[rev-vdW-DF2] the reaction Al(dmap)(CH3)2* → Al(CH3)2* + dmap* on Al-terminated θ-CuAl2(001), dmap: 1-dimethylamino-2-propoxide: Al-O bond length in the transition state (breaking bond) = 2.88 Å, ν_imag of the transition state (magnitude, slab frozen) = 97 cm^-1, q_Bader(ads) at the TS = -0.77 e, ZPE correction to the forward barrier = -0.02 eV